Calculated properties

Crystal & System & Theory & Remark & Ir-C distance in the transition state (breaking bond) [Å] & Magnitude of the transition state's imaginary frequency (rigid slab) [cm-1] & Net Bader charge on the adsorbate in the transition state [e] & Zero-point correction to the forward barrier [eV] \\
\hline
the reaction Ir(hfac)(CO)2* → Ir(CO)2* + hfac* on Ir(111) precovered with 11.2 Al per nm² & 1.61 nm² cell, hfac: hexafluoroacetylacetonate & rev-vdW-DF2 & the surface itself rearranges; the search may have missed a lower arrangement of the layer; the saddle is mainly another motion than the bond's breaking; further bonds break past the saddle & 2.35 & 292 & -4.21 & -0.04 \\